Computed values

DD-RSH-CAM gives a substitutional vanadium impurity at the gallium site in GaP (gallium monophosphide) (remark: less sure for a partly filled d or f shell; this method missed its lab check) a (-/0) CTL above the VBM of 1.62 eV and a (-/0) CTL below the CBM of 0.70 eV. r2SCAN+rVV10 with HSE06 band edges predicts that a substitutional chlorine impurity at the antimony site (ClSb) in AlSb (aluminium antimonide) (remark: spin-orbit coupling matters here, and is left out) has a (0/2+) CTL above the VBM of 0.72 eV and a (0/2+) CTL below the CBM of 1.03 eV. HSEsol gives a substitutional gallium impurity at the tin site (GaSn) in cassiterite (tin(IV) oxide) (in its lowest form at each charge) (remark: not checked against measurements) a (-/0) CTL above the VBM of 0.60 eV, a pressure coefficient of ε(0/-1) − EV of -4 meV/GPa and a ∂(E_CBM − ε(0/-1))/∂P of 58 meV/GPa. G0W0@r2SCAN + r2SCAN relaxation energies predicts that a substitutional tungsten impurity at the aluminum site (WAl) in monoclinic Al7BN8 (#8) (an ordered alloy, on the 4b site with 4 N neighbours at a mean 1.90 Å) (remark: spin-orbit coupling matters here, and is left out; less sure for a partly filled d or f shell; an unsure finite-size correction; the host's gap may be too narrow; not converged with the cell's size; not checked against measurements) has a (2+/3+) CTL above the VBM of 2.45 eV. DD-RSH-CAM predicts that F on Si's site in diamond cubic Si (Fd-3m) has a (0/+) CTL above the VBM of 0.48 eV, a (0/+) CTL below the CBM of 0.60 eV, a (-/0) CTL above the VBM of 0.81 eV and a (-/0) CTL below the CBM of 0.27 eV. dielectric-dependent range-separated hybrid r2SCAN gives Hf-substitutional Cu in freestanding ML 1T-HfS2 (remark: such values missed their lab check) a (2-/-) CTL above the VBM of 1.86 eV, a (2-/-) CTL below the CBM of 1.19 eV and an ε(-1/-2) vs. vacuum of -5.63 eV. HSE06 hybrid DFT predicts that a substitutional manganese impurity at the germanium site (MnGe) in zinc blende GeSi (remark: less sure for a partly filled d or f shell; this method missed its lab check) has a (-/0) CTL above the VBM of 0.46 eV and a (-/0) CTL below the CBM of 0.64 eV. HSE06 hybrid DFT gives Y on Hf's site in HfO2 (Pca21) (remark: the host's gap may be too narrow; not checked against measurements) a (-/+) CTL above the VBM of 0.75 eV and a (-/+) CTL below the CBM of 5.33 eV. HSE06 hybrid DFT predicts that an adatom of Ni on free-standing monolayer GaS (remark: the same atoms are lower as another defect; an unsure charge correction; such values missed their lab check) has a (2-/-) CTL above the VBM of 3.53 eV, a (2-/-) CTL below the CBM of -0.29 eV and an ε(-1/-2) vs. vacuum of -3.24 eV. G0W0@r2SCAN + r2SCAN+rVV10 relaxation energies gives a substitutional yttrium impurity at the molybdenum site (YMo) in rhombohedral moly disulfide (remark: a charge may not be stable; an unsure finite-size correction; less sure for a partly filled d or f shell; not converged with the cell's size; not checked against measurements) a (3-/2-) CTL above the VBM of 1.32 eV. DD-r2SCAN gives a substitutional phosphorus impurity at the silicon site (PSi) in beta-trisilicon tetranitride (#176) (net spin 0 μB at charge -1 and 1 μB at charge -2) (remark: it has rearranged away from the named sites; one charge is never the lowest (negative U)) a (2-/-) CTL above the VBM of 5.77 eV and a (2-/-) CTL below the CBM of 1.18 eV. r2SCAN meta-GGA gives N on O's site in amorphous In-Ga-Zn oxide (In:Ga:Zn = 4:1:1) (at an O site originally bonded to Ga at 1.82 Å, In at 2.11 Å, In at 2.17 Å) (remark: a learned potential made the glass; not checked against measurements, and a related check on crystals missed; one site in one model) a (-/+) CTL above the VBM of 0.80 eV. HSE06 hybrid DFT gives one O adatom on unsupported puckered single-layer GeSe (remark: one charge is never the lowest in HSE06 (negative U); an unsure charge correction; such values missed their lab check) a (2-/-) CTL above the VBM of 1.19 eV, a (2-/-) CTL below the CBM of 0.71 eV and an ε(-1/-2) vs. vacuum of -3.92 eV. G0W0@r2SCAN + r2SCAN relaxation energies gives an interstitial oxygen atom (O_i) in GaN (gallium mononitride) (remark: a lower state may be missing; the host's gap may be too narrow; not converged with the cell's size; not checked against measurements) a (0/+) CTL above the VBM of 0.96 eV. r2SCAN meta-GGA gives In dissolved interstitially in low-k organosilicate glass (SiCOH) with two CH3 groups for every three Si (mean over cells' lowest sites) (remark: not checked against measurements; the glass is a bond-switching model) a (0/+) CTL above the VBM of 4.49 eV. DD-PBE0 on r2SCAN geometries gives a single La impurity in phosphosilicate glass at 1 P : 8 Si (mean over cells' lowest sites) (remark: not checked against measurements; the glass is a bond-switching model) a (+/3+) CTL above the VBM of 4.86 eV and a (0/+) CTL above the VBM of 6.83 eV.